{"compound": "Pca2_1 HfO2 (011) slab in vacuum (8 cation layers)", "system": "polarization along c, 1 F⁻ adsorbed on the positive surface and 1 H⁺ on the negative surface per 37 Å² cell", "method": "HSE06 on r2SCAN+rVV10 geometries", "remark": "not checked against measurements; sensitive to the arrangement of H", "vacuum level difference between the polar faces (positive minus negative) [eV]": 2.74}